Relaxed structures from a DFT study of Pd on Ga's site in GaP (F-43m)

They can include metastable forms and reference structures, such as a clean host or a free molecule. Learned potentials proposed many of the starting structures, and made any amorphous part.

A periodic cell (Ga107P108Pd, charge -3), relaxed in HSE06:
216
Lattice="0 0 16.3558 0 16.3559 0 -16.3559 0 0" pbc="T T T"
Ga -10.932 0.001 0
Ga -5.424 -0.001 0.001
Pd -0.001 0.001 -0.001
Ga -8.177 2.721 0
Ga 0.001 5.424 0.001
Ga -10.899 5.457 0.008
Ga -13.635 8.179 0
Ga -2.721 8.177 0
Ga -5.457 10.899 0.008
Ga -0.001 10.932 0
Ga -8.179 13.635 0
Ga -13.662 2.693 0.066
Ga -2.693 13.662 0.066
P -15.02 1.341 1.336
P -1.341 15.02 1.336
P -9.547 1.363 1.362
P -4.062 1.357 1.359
P -12.25 4.107 1.363
P -6.811 4.087 1.364
P -1.357 4.062 1.359
P -14.994 6.811 1.362
P -9.534 6.823 1.365
P -4.087 6.811 1.363
P -12.27 9.546 1.362
P -6.823 9.534 1.365
P -1.363 9.547 1.362
P -15 12.296 1.356
P -9.546 12.269 1.362
P -4.107 12.25 1.363
P -12.296 15 1.356
P -6.811 14.994 1.362
Ga -8.179 0 2.721
Ga -13.667 0.067 2.689
Ga -16.29 2.693 2.694
Ga -10.912 2.73 2.73
Ga -5.43 2.707 2.707
Ga -13.626 5.446 2.73
Ga -8.175 5.448 2.724
Ga -2.707 5.43 2.707
Ga -10.909 8.182 2.723
Ga -5.448 8.175 2.724
Ga 0 8.179 2.721
Ga -13.651 10.928 2.705
Ga -8.182 10.909 2.723
Ga -2.73 10.912 2.73
Ga -5.446 13.626 2.73
Ga -10.928 13.651 2.705
Ga -0.067 13.667 2.689
Ga -2.693 16.29 2.694
P -12.253 1.363 4.103
P -6.812 1.363 4.087
P -1.358 1.358 4.062
P -14.993 4.107 4.105
P -9.537 4.091 4.091
P -4.084 4.084 4.084
P -12.265 6.82 4.091
P -6.813 6.813 4.09
P -1.363 6.812 4.087
P -14.994 9.546 4.086
P -9.543 9.543 4.089
P -4.091 9.537 4.091
P -12.274 12.274 4.082
P -6.82 12.265 4.091
P -1.363 12.253 4.103
P -15 15 4.06
P -9.546 14.994 4.086
P -4.107 14.993 4.105
Ga 0 0.001 5.424
Ga -13.626 2.73 5.444
Ga -8.175 2.724 5.448
Ga -2.707 2.707 5.431
Ga -5.445 5.444 5.445
Ga -13.633 8.182 5.447
Ga -8.178 8.178 5.449
Ga -2.724 8.175 5.448
Ga -10.913 10.913 5.443
Ga -8.182 13.633 5.447
Ga -2.73 13.626 5.444
Ga -13.651 13.651 5.428
Ga -10.901 0.011 5.455
Ga -16.348 5.457 5.457
Ga -10.905 5.451 5.451
Ga -5.451 10.905 5.451
Ga -0.011 10.901 5.455
Ga -5.457 16.348 5.457
P -14.994 1.363 6.809
P -9.535 1.365 6.821
P -4.087 1.363 6.812
P -12.265 4.091 6.819
P -6.813 4.089 6.814
P -1.363 4.087 6.812
P -14.991 6.823 6.822
P -9.54 6.816 6.816
P -4.089 6.813 6.814
P -12.267 9.543 6.813
P -6.816 9.54 6.816
P -1.365 9.535 6.821
P -14.994 12.27 6.81
P -9.543 12.267 6.813
P -4.091 12.265 6.819
P -12.269 14.994 6.81
P -6.823 14.991 6.822
P -1.363 14.994 6.809
Ga -13.635 0 8.177
Ga -8.178 0.002 8.178
Ga -2.721 0 8.179
Ga -10.907 2.724 8.181
Ga -5.447 2.724 8.176
Ga 0 2.721 8.179
Ga -13.632 5.448 8.181
Ga -8.178 5.449 8.178
Ga -2.724 5.447 8.176
Ga -10.907 8.178 8.178
Ga -5.449 8.178 8.178
Ga -0.002 8.178 8.178
Ga -13.633 10.908 8.173
Ga -8.178 10.907 8.178
Ga -2.724 10.907 8.181
Ga -10.908 13.633 8.173
Ga -5.448 13.632 8.181
Ga 0 13.635 8.177
P -12.269 1.363 9.544
P -6.82 1.365 9.535
P -1.361 1.362 9.547
P -14.992 4.087 9.545
P -9.542 4.089 9.543
P -4.089 4.089 9.539
P -12.266 6.813 9.543
P -6.815 6.815 9.541
P -1.365 6.821 9.535
P -14.991 9.534 9.533
P -9.54 9.54 9.54
P -4.089 9.542 9.543
P -12.265 12.265 9.535
P -6.813 12.266 9.543
P -1.363 12.269 9.544
P -14.994 14.994 9.545
P -9.534 14.991 9.533
P -4.087 14.992 9.545
Ga -5.455 0.009 10.901
Ga 0.001 -0.001 10.932
Ga -13.649 2.707 10.926
Ga -8.18 2.724 10.909
Ga -2.727 2.727 10.914
Ga -10.911 5.445 10.911
Ga -5.45 5.45 10.906
Ga -0.009 5.455 10.901
Ga -13.632 8.175 10.908
Ga -8.178 8.178 10.907
Ga -2.724 8.18 10.909
Ga -16.348 10.899 10.899
Ga -10.905 10.905 10.905
Ga -5.445 10.911 10.911
Ga -13.626 13.626 10.91
Ga -8.175 13.632 10.908
Ga -2.707 13.649 10.926
Ga -10.899 16.348 10.899
P -14.993 12.25 12.249
P -12.25 14.993 12.249
P -14.997 1.357 12.294
P -9.544 1.363 12.269
P -4.102 1.359 12.254
P -12.272 4.084 12.272
P -6.817 4.089 12.266
P -1.359 4.102 12.254
P -14.992 6.811 12.269
P -9.542 6.813 12.267
P -4.089 6.817 12.266
P -12.265 9.537 12.264
P -6.813 9.542 12.267
P -1.363 9.544 12.269
P -9.537 12.265 12.264
P -4.084 12.272 12.272
P -6.811 14.992 12.269
P -1.357 14.997 12.294
Ga -8.177 0 13.635
Ga -10.925 2.707 13.649
Ga -5.441 2.727 13.628
Ga -13.649 5.43 13.649
Ga -8.18 5.447 13.632
Ga -2.727 5.441 13.628
Ga -10.907 8.175 13.632
Ga -5.447 8.18 13.632
Ga 0 8.177 13.635
Ga -13.626 10.912 13.626
Ga -8.175 10.907 13.632
Ga -2.707 10.925 13.649
Ga -10.912 13.626 13.626
Ga -5.43 13.649 13.649
Ga -2.689 0.063 13.667
Ga -0.063 2.689 13.667
Ga -16.29 13.662 13.663
Ga -13.662 16.29 13.663
P -1.334 1.334 15.022
P -12.294 1.358 14.997
P -6.809 1.362 14.994
P -14.997 4.062 14.999
P -9.544 4.087 14.993
P -4.102 4.102 14.996
P -12.269 6.812 14.993
P -6.82 6.821 14.991
P -1.361 6.809 14.994
P -14.994 9.547 14.993
P -9.535 9.535 14.99
P -4.087 9.544 14.993
P -12.253 12.253 14.993
P -6.812 12.269 14.993
P -1.358 12.294 14.997
P -15.02 15.02 15.015
P -9.547 14.994 14.993
P -4.062 14.997 14.999
Ga -2.689 2.689 16.293
Ga -5.455 5.455 16.347
Ga -10.901 10.901 16.345
Ga -13.667 13.667 16.289
Ga -8.178 8.178 16.354

A periodic cell (Ga107P108Pd, charge -2, net moment 1 μB), relaxed in HSE06:
216
Lattice="0 0 16.3558 0 16.3559 0 -16.3559 0 0" pbc="T T T"
Ga -10.905 0.005 0
Ga -5.39 0.051 0.02
Ga -13.657 2.721 0.005
Ga -10.907 5.446 0.002
Ga -13.635 8.172 0.01
Ga -2.73 8.158 0.004
Ga -10.902 10.907 0.001
Ga -5.451 10.902 0
Ga -0.003 10.901 0.002
Ga -8.167 13.642 0.003
Ga -0.057 5.406 0.063
P -3.996 1.421 1.304
P -6.797 15.009 1.35
P -15.022 1.364 1.362
P -9.536 1.366 1.36
P -12.275 4.086 1.363
P -6.795 4.094 1.355
P -1.4 4.075 1.425
P -14.997 6.813 1.365
P -9.541 6.813 1.364
P -4.089 6.799 1.364
P -12.264 9.542 1.364
P -6.817 9.54 1.364
P -1.364 9.537 1.364
P -14.991 12.265 1.364
P -9.538 12.273 1.361
P -4.088 12.269 1.361
P -12.27 14.995 1.363
P -1.358 14.997 1.361
Ga -13.649 0.015 2.711
Ga -8.161 0.007 2.719
Ga -2.743 0.034 2.692
Ga -10.905 2.726 2.721
Ga -5.39 2.706 2.674
Ga -0.015 2.773 2.726
Ga -8.163 5.44 2.714
Ga -13.637 5.453 2.731
Ga -2.683 5.46 2.738
Ga -16.354 8.175 2.732
Ga -10.902 8.175 2.726
Ga -5.442 8.165 2.714
Ga -13.629 10.905 2.726
Ga -8.174 10.908 2.723
Ga -2.727 10.903 2.724
Ga -10.902 13.638 2.723
Ga -5.448 13.643 2.721
Ga -0.008 13.636 2.718
P -12.27 1.363 4.086
P -6.797 1.376 4.072
P -1.358 1.365 4.084
P -14.973 4.09 4.114
P -9.539 4.089 4.086
P -4.083 4.098 4.084
P -12.264 6.817 4.091
P -6.814 6.813 4.087
P -1.359 6.846 4.122
P -14.988 9.545 4.092
P -9.539 9.544 4.088
P -4.091 9.541 4.089
P -12.263 12.271 4.087
P -6.813 12.273 4.085
P -1.362 12.266 4.09
P -14.995 14.995 4.087
P -9.534 14.999 4.083
P -4.08 14.998 4.084
Ga -10.902 0.003 5.444
Ga -5.448 0.004 5.439
Ga -0.008 0.009 5.445
Ga -8.167 2.723 5.44
Ga -2.724 2.728 5.438
Ga -5.445 5.443 5.445
Ga -8.175 8.176 5.447
Ga -5.451 10.907 5.446
Ga -13.631 13.635 5.447
Ga -8.175 13.634 5.447
Ga -2.729 13.635 5.447
Ga -13.621 2.731 5.462
Ga -10.902 5.45 5.45
Ga -16.352 5.456 5.453
Ga -13.63 8.176 5.454
Ga -2.724 8.192 5.467
Ga -10.903 10.905 5.45
Ga -0.001 10.905 5.453
P -14.991 1.362 6.817
P -9.538 1.365 6.809
P -4.088 1.365 6.813
P -12.261 4.091 6.824
P -6.817 4.09 6.816
P -1.363 4.09 6.816
P -14.99 6.817 6.824
P -9.542 6.817 6.813
P -4.091 6.816 6.817
P -12.266 9.542 6.816
P -6.816 9.544 6.811
P -1.36 9.549 6.827
P -14.99 12.268 6.814
P -9.54 12.269 6.813
P -4.09 12.27 6.812
P -12.263 14.994 6.811
P -6.813 14.997 6.809
P -1.362 14.992 6.816
Ga -13.629 0 8.176
Ga -8.174 0.003 8.174
Ga -2.727 0.002 8.179
Ga -10.902 2.725 8.175
Ga -5.451 2.726 8.179
Ga -0.003 2.724 8.181
Ga -13.634 5.448 8.186
Ga -2.728 5.448 8.181
Ga -8.181 5.451 8.177
Ga -10.906 8.176 8.18
Ga -5.455 8.178 8.177
Ga -0.003 8.172 8.186
Ga -13.632 10.902 8.18
Ga -8.178 10.905 8.177
Ga -2.73 10.907 8.175
Ga -10.903 13.632 8.177
Ga -5.451 13.636 8.174
Ga -0.001 13.629 8.177
P -12.264 1.362 9.539
P -6.817 1.362 9.542
P -1.365 1.362 9.545
P -14.998 4.087 9.549
P -9.553 4.091 9.536
P -4.091 4.087 9.546
P -12.271 6.814 9.546
P -6.821 6.818 9.537
P -1.365 6.81 9.549
P -14.993 9.537 9.545
P -9.543 9.542 9.54
P -4.093 9.547 9.535
P -12.266 12.266 9.54
P -6.816 12.27 9.538
P -1.36 12.255 9.533
P -14.988 14.989 9.537
P -9.539 14.994 9.538
P -4.091 14.992 9.541
Ga -10.902 0 10.906
Ga -5.442 0.012 10.916
Ga -13.636 2.716 10.91
Ga -8.19 2.731 10.895
Ga -2.73 2.722 10.924
Ga -10.914 5.447 10.912
Ga -0.021 5.431 10.929
Ga -5.459 5.454 10.908
Ga -13.639 8.168 10.914
Ga -8.182 8.176 10.906
Ga -2.736 8.18 10.901
Ga -10.906 10.902 10.906
Ga -5.455 10.905 10.904
Ga -0.003 10.896 10.909
Ga -13.63 13.628 10.906
Ga -8.175 13.635 10.906
Ga -2.724 13.614 10.89
Ga -16.354 16.35 10.907
P -6.84 4.09 12.244
P -1.359 14.96 12.236
P -14.997 1.361 12.269
P -9.541 1.362 12.269
P -4.089 1.362 12.283
P -12.278 4.086 12.276
P -1.378 4.079 12.295
P -15.003 6.806 12.276
P -9.55 6.815 12.267
P -4.094 6.826 12.256
P -12.271 9.536 12.267
P -6.821 9.545 12.264
P -1.365 9.533 12.272
P -14.99 12.258 12.265
P -9.542 12.268 12.265
P -4.091 12.264 12.266
P -12.264 14.991 12.265
P -6.814 14.995 12.269
Ga -8.163 0.012 13.642
Ga -10.907 2.724 13.636
Ga -5.441 2.778 13.635
Ga -8.176 5.455 13.627
Ga -10.914 8.17 13.634
Ga -5.459 8.174 13.627
Ga -13.634 10.896 13.634
Ga -8.181 10.904 13.631
Ga -2.728 10.9 13.633
Ga -16.352 13.628 13.626
Ga -10.902 13.631 13.632
Ga -5.445 13.636 13.639
Ga -2.683 16.344 13.621
Ga -13.637 16.35 13.629
Ga -0.057 2.663 13.676
Ga -13.662 5.428 13.653
Ga -2.79 5.423 13.659
Ga -0.02 8.153 13.651
P -1.399 1.3 15.007
P -12.275 1.363 14.995
P -6.795 1.371 14.988
P -15.035 4.074 15.008
P -9.539 4.088 14.994
P -4.123 4.085 14.997
P -12.278 6.806 14.996
P -6.84 6.838 14.992
P -1.378 6.787 15.003
P -14.998 9.532 14.995
P -9.553 9.546 14.991
P -4.091 9.536 14.994
P -12.261 12.258 14.991
P -6.817 12.266 14.992
P -1.363 12.266 14.992
P -14.972 14.967 14.992
P -9.539 14.996 14.992
P -4.084 14.998 14.984
Ga -0.015 -0.001 16.309
Pd -2.671 2.772 16.31
Ga -5.441 5.447 16.304
Ga -8.156 2.728 16.354
Ga -8.19 8.187 16.35
Ga -13.621 13.62 16.351
Ga -2.724 13.644 16.354

A periodic cell (Ga107P108Pd, charge -1, net moment 2 μB), relaxed in HSE06:
216
Lattice="0 0 16.3558 0 16.3559 0 -16.3559 0 0" pbc="T T T"
Ga -13.665 2.688 0.016
Ga -8.177 2.724 0
Ga -10.912 5.444 0.002
Ga -13.631 8.175 0.001
Ga -8.182 8.182 0
Ga -2.724 8.177 0
Ga -16.351 10.911 0.005
Ga -10.897 10.898 0.002
Ga -5.444 10.912 0.002
Ga -8.175 13.632 0.001
Ga -2.688 13.664 0.017
Ga -10.912 16.351 0.004
P -14.999 1.288 1.356
P -9.541 1.361 1.363
P -4.072 1.365 1.351
P -12.278 4.077 1.359
P -6.812 4.088 1.362
P -1.365 4.073 1.351
P -14.995 6.81 1.361
P -9.542 6.81 1.362
P -4.088 6.813 1.362
P -12.263 9.535 1.365
P -6.811 9.542 1.362
P -1.361 9.541 1.363
P -14.983 12.26 1.373
P -9.536 12.264 1.365
P -4.077 12.277 1.359
P -12.261 14.983 1.372
P -6.81 14.995 1.361
P -1.286 14.995 1.359
Ga -13.627 0.002 2.728
Ga -8.176 -0.001 2.724
Ga -16.34 2.688 2.69
Ga -10.909 2.722 2.725
Ga -5.439 2.716 2.715
Ga -13.632 5.443 2.724
Ga -8.177 5.447 2.724
Ga -2.717 5.44 2.715
Ga -10.903 8.173 2.727
Ga -5.448 8.177 2.724
Ga 0.001 8.176 2.725
Ga -13.628 10.899 2.728
Ga -8.173 10.903 2.727
Ga -2.722 10.909 2.726
Ga -10.899 13.628 2.728
Ga -5.443 13.632 2.724
Ga -0.002 13.624 2.73
Ga -2.687 16.339 2.689
P -12.257 1.358 4.098
P -6.811 1.363 4.086
P -1.358 1.358 4.081
P -14.998 4.077 4.077
P -9.542 4.087 4.087
P -4.086 4.086 4.085
P -12.268 6.81 4.088
P -6.815 6.814 4.086
P -1.363 6.811 4.086
P -14.991 9.535 4.093
P -9.539 9.539 4.089
P -4.088 9.542 4.087
P -12.263 12.263 4.093
P -6.81 12.268 4.088
P -1.359 12.255 4.1
P -14.984 14.984 4.094
P -9.536 14.991 4.093
P -4.076 14.997 4.078
Ga -13.631 2.722 5.446
Ga -8.178 2.723 5.447
Ga -2.719 2.719 5.443
Ga -5.45 5.449 5.445
Ga 0.002 5.443 5.444
Ga -2.724 8.178 5.448
Ga -2.722 13.631 5.447
Ga -16.352 16.351 5.444
Ga -5.443 16.354 5.444
Ga -10.9 -0.002 5.456
Ga -10.905 5.448 5.451
Ga -13.629 8.173 5.453
Ga -8.177 8.176 5.451
Ga -16.354 10.899 5.457
Ga -10.902 10.903 5.453
Ga -5.448 10.905 5.451
Ga -13.628 13.629 5.456
Ga -8.173 13.629 5.453
P -14.993 1.361 6.814
P -9.541 1.364 6.816
P -4.087 1.363 6.812
P -12.27 4.087 6.814
P -6.817 4.091 6.809
P -1.363 4.087 6.812
P -14.994 6.81 6.814
P -9.542 6.815 6.814
P -4.091 6.817 6.809
P -12.267 9.539 6.817
P -6.815 9.542 6.814
P -1.364 9.54 6.816
P -14.991 12.264 6.82
P -9.539 12.267 6.817
P -4.087 12.27 6.814
P -12.264 14.991 6.82
P -6.81 14.994 6.814
P -1.361 14.993 6.815
Ga -13.632 -0.001 8.18
Ga -8.182 0 8.174
Ga -2.724 0.001 8.179
Ga -10.909 2.723 8.179
Ga -5.454 2.727 8.171
Ga -0.001 2.724 8.179
Ga -13.632 5.447 8.179
Ga -8.18 5.451 8.176
Ga -2.727 5.454 8.171
Ga -10.905 8.176 8.179
Ga -5.451 8.18 8.176
Ga 0 8.182 8.174
Ga -13.629 10.903 8.183
Ga -8.176 10.905 8.179
Ga -2.723 10.909 8.179
Ga -10.903 13.63 8.183
Ga -5.447 13.632 8.18
Ga 0.001 13.632 8.181
P -12.271 1.363 9.546
P -6.827 1.367 9.529
P -1.364 1.364 9.544
P -14.994 4.087 9.544
P -9.547 4.09 9.539
P -4.095 4.095 9.531
P -12.27 6.814 9.541
P -6.818 6.818 9.538
P -1.367 6.827 9.529
P -14.994 9.542 9.545
P -9.542 9.542 9.541
P -4.091 9.547 9.539
P -12.268 12.268 9.546
P -6.814 12.27 9.541
P -1.363 12.271 9.546
P -14.995 14.995 9.546
P -9.542 14.994 9.545
P -4.087 14.994 9.544
Ga -5.466 0.006 10.89
Ga -0.002 0.002 10.918
Ga -13.642 2.716 10.918
Ga -8.185 2.727 10.902
Ga -2.734 2.734 10.899
Ga -10.911 5.449 10.906
Ga -5.455 5.455 10.901
Ga -0.006 5.467 10.889
Ga -13.632 8.177 10.908
Ga -8.18 8.18 10.905
Ga -2.727 8.185 10.901
Ga -16.354 10.911 10.912
Ga -10.905 10.905 10.907
Ga -5.449 10.911 10.907
Ga -13.632 13.632 10.913
Ga -8.176 13.632 10.908
Ga -2.715 13.642 10.919
Ga -10.912 16.354 10.912
P -4.118 1.373 12.238
P -1.373 4.12 12.236
P -15.005 1.364 12.287
P -9.544 1.363 12.269
P -12.271 4.086 12.27
P -6.825 4.095 12.261
P -14.994 6.812 12.268
P -9.547 6.817 12.265
P -4.095 6.826 12.261
P -12.269 9.541 12.268
P -6.817 9.547 12.265
P -1.363 9.544 12.269
P -14.997 12.277 12.279
P -9.541 12.269 12.268
P -4.086 12.272 12.27
P -12.278 14.997 12.279
P -6.812 14.994 12.268
P -1.364 15.005 12.287
Ga -8.177 0.001 13.632
Ga -2.736 0.05 13.621
Ga -10.913 2.719 13.637
Ga -5.457 2.734 13.622
Ga -0.049 2.739 13.619
Ga -13.641 5.439 13.639
Ga -8.185 5.454 13.629
Ga -2.734 5.457 13.622
Ga -10.908 8.177 13.632
Ga -5.454 8.185 13.629
Ga 0 8.177 13.632
Ga -13.63 10.908 13.633
Ga -8.177 10.909 13.632
Ga -2.719 10.913 13.637
Ga -10.908 13.63 13.633
Ga -5.438 13.642 13.64
Ga -16.338 13.664 13.669
Ga -13.665 16.338 13.67
P -1.421 1.425 14.941
P -12.274 1.358 14.998
P -6.812 1.364 14.991
P -15.005 4.073 14.991
P -9.544 4.087 14.993
P -4.122 4.122 14.983
P -12.27 6.811 14.993
P -6.827 6.827 14.989
P -1.365 6.813 14.991
P -14.993 9.541 14.994
P -9.539 9.54 14.992
P -4.087 9.544 14.993
P -12.253 12.253 14.996
P -6.81 12.271 14.993
P -1.358 12.274 14.998
P -9.541 14.993 14.994
P -4.071 15.005 14.992
P -14.992 14.99 15.071
Pd -0.05 0.046 16.3
Ga -2.741 2.742 16.308
Ga -5.439 0.003 16.354
Ga -0.003 5.44 16.354
Ga -5.468 5.468 16.35
Ga -13.621 13.62 16.354

A periodic cell (Ga107P108Pd, net moment 3 μB), relaxed in HSE06:
216
Lattice="0 0 16.3558 0 16.3559 0 -16.3559 0 0" pbc="T T T"
Ga -10.905 0 0
Ga -5.451 0 0
Ga -8.178 2.725 0
Ga -2.72 2.72 0.002
Ga -5.451 5.451 0.001
Ga 0 5.451 0
Ga -13.63 8.178 0
Ga -8.177 8.177 -0.001
Ga -2.725 8.178 0
Ga -10.904 10.904 0
Ga 0 10.905 0
Ga -13.634 13.634 -0.001
Ga -8.178 13.63 0
Pd -16.351 16.351 0.005
P -14.993 1.366 1.362
P -9.541 1.363 1.363
P -4.089 1.363 1.363
P -12.266 4.09 1.364
P -6.815 4.089 1.363
P -1.363 4.089 1.363
P -14.993 6.815 1.363
P -9.541 6.815 1.364
P -4.089 6.815 1.363
P -12.268 9.542 1.363
P -6.815 9.541 1.364
P -1.363 9.541 1.363
P -14.994 12.269 1.362
P -9.542 12.268 1.363
P -4.09 12.266 1.364
P -12.269 14.994 1.362
P -6.815 14.993 1.363
P -1.367 14.993 1.363
Ga -13.634 0.001 2.722
Ga -8.178 0 2.726
Ga -2.724 0.002 2.723
Ga -10.904 2.725 2.726
Ga -5.452 2.726 2.725
Ga -0.002 2.724 2.723
Ga -13.63 5.452 2.726
Ga -8.178 5.452 2.726
Ga -2.726 5.451 2.726
Ga -10.905 8.179 2.726
Ga -5.452 8.178 2.726
Ga 0 8.178 2.726
Ga -13.631 10.906 2.725
Ga -8.179 10.905 2.726
Ga -2.726 10.904 2.726
Ga -10.906 13.631 2.725
Ga -5.453 13.63 2.726
Ga -0.001 13.634 2.722
P -12.266 1.364 4.089
P -6.815 1.363 4.089
P -1.363 1.363 4.088
P -14.992 4.09 4.09
P -9.541 4.089 4.089
P -4.089 4.089 4.089
P -12.267 6.815 4.089
P -6.815 6.815 4.089
P -1.363 6.815 4.089
P -14.993 9.542 4.088
P -9.541 9.541 4.089
P -4.089 9.541 4.089
P -12.268 12.268 4.088
P -6.815 12.267 4.089
P -1.364 12.266 4.09
P -14.994 14.994 4.087
P -9.542 14.993 4.088
P -4.09 14.992 4.09
Ga -13.631 13.631 5.45
Ga -10.904 -0.001 5.452
Ga -5.452 0.002 5.453
Ga 0 0 5.45
Ga -13.63 2.725 5.452
Ga -8.178 2.726 5.452
Ga -2.726 2.726 5.451
Ga -10.904 5.452 5.452
Ga -5.452 5.452 5.452
Ga -0.002 5.452 5.452
Ga -13.63 8.179 5.451
Ga -8.178 8.178 5.452
Ga -2.726 8.178 5.452
Ga -10.905 10.905 5.451
Ga -5.452 10.904 5.452
Ga 0 10.904 5.452
Ga -8.179 13.63 5.451
Ga -2.726 13.63 5.452
P -14.993 1.363 6.814
P -9.541 1.363 6.815
P -4.089 1.363 6.815
P -12.267 4.089 6.815
P -6.815 4.089 6.815
P -1.363 4.089 6.815
P -14.992 6.815 6.815
P -9.541 6.815 6.815
P -4.089 6.815 6.815
P -12.267 9.541 6.815
P -6.815 9.541 6.815
P -1.363 9.541 6.815
P -14.993 12.267 6.814
P -9.541 12.267 6.815
P -4.089 12.267 6.815
P -12.268 14.993 6.814
P -6.815 14.992 6.815
P -1.363 14.993 6.815
Ga -13.63 0 8.178
Ga -8.177 0.001 8.178
Ga -2.725 0 8.178
Ga -10.904 2.726 8.178
Ga -5.452 2.726 8.179
Ga 0 2.726 8.178
Ga -13.63 5.452 8.178
Ga -8.178 5.452 8.178
Ga -2.726 5.451 8.179
Ga -10.904 8.178 8.178
Ga -5.452 8.178 8.178
Ga -0.001 8.177 8.178
Ga -13.63 10.905 8.177
Ga -8.178 10.904 8.178
Ga -2.726 10.904 8.178
Ga -10.905 13.63 8.177
Ga -5.452 13.63 8.178
Ga 0 13.63 8.178
P -12.267 1.363 9.541
P -6.814 1.363 9.542
P -1.363 1.363 9.541
P -14.993 4.089 9.541
P -9.541 4.089 9.541
P -4.088 4.088 9.542
P -12.267 6.815 9.541
P -6.815 6.815 9.541
P -1.363 6.814 9.542
P -14.992 9.541 9.541
P -9.541 9.541 9.541
P -4.089 9.541 9.541
P -12.267 12.267 9.54
P -6.815 12.267 9.541
P -1.363 12.267 9.541
P -14.993 14.993 9.541
P -9.541 14.992 9.541
P -4.089 14.993 9.541
Ga -10.903 0.002 10.903
Ga -5.451 -0.001 10.905
Ga 0 0 10.905
Ga -13.63 2.726 10.904
Ga -8.177 2.726 10.904
Ga -2.725 2.725 10.905
Ga -10.904 5.452 10.904
Ga -5.451 5.452 10.904
Ga 0.001 5.451 10.905
Ga -13.63 8.178 10.904
Ga -8.178 8.178 10.904
Ga -2.726 8.177 10.904
Ga -10.904 10.904 10.904
Ga -5.452 10.904 10.904
Ga -0.002 10.903 10.903
Ga -13.63 13.63 10.903
Ga -8.178 13.63 10.904
Ga -2.726 13.63 10.904
P -14.993 1.363 12.267
P -9.541 1.363 12.267
P -4.087 1.363 12.269
P -12.267 4.089 12.267
P -6.814 4.088 12.267
P -1.363 4.087 12.268
P -14.993 6.815 12.267
P -9.541 6.815 12.267
P -4.088 6.814 12.267
P -12.267 9.541 12.267
P -6.815 9.541 12.267
P -1.363 9.541 12.267
P -14.992 12.266 12.266
P -9.541 12.267 12.267
P -4.089 12.267 12.267
P -12.266 14.992 12.266
P -6.815 14.993 12.267
P -1.363 14.993 12.267
Ga -13.633 0.002 13.632
Ga -8.178 0 13.63
Ga -2.72 -0.001 13.636
Ga -10.904 2.726 13.63
Ga -5.45 2.725 13.631
Ga 0.002 2.72 13.636
Ga -13.63 5.452 13.63
Ga -8.177 5.452 13.63
Ga -2.725 5.45 13.631
Ga -10.904 8.178 13.63
Ga -5.451 8.177 13.63
Ga 0 8.178 13.63
Ga -13.63 10.904 13.63
Ga -8.178 10.904 13.63
Ga -2.726 10.905 13.63
Ga -10.904 13.63 13.63
Ga -5.451 13.63 13.63
Ga -0.002 13.633 13.632
P -12.268 1.363 14.993
P -6.815 1.363 14.993
P -1.356 1.356 15
P -14.993 4.089 14.993
P -9.541 4.089 14.993
P -4.087 4.087 14.993
P -12.267 6.815 14.992
P -6.814 6.814 14.993
P -1.363 6.815 14.993
P -14.993 9.541 14.993
P -9.541 9.541 14.993
P -4.089 9.541 14.993
P -12.266 12.266 14.992
P -6.815 12.267 14.993
P -1.363 12.268 14.993
P -14.993 14.993 14.989
P -9.541 14.993 14.993
P -4.089 14.993 14.993
Ga -13.633 2.724 16.354
Ga -10.903 5.452 16.354
Ga -5.452 10.903 16.354
Ga -2.724 13.633 16.354
